Calculated properties

Task: estimate the r²SCAN result for Ba3PbCu4Te8 (space group I4mm) (remark: doubtful: the cell and its end members may not have kept one structure).
Answer: mixing enthalpy with respect to P4/nmm BaCuTe2 and P4/nmm PbCuTe2 -4.083 meV per atom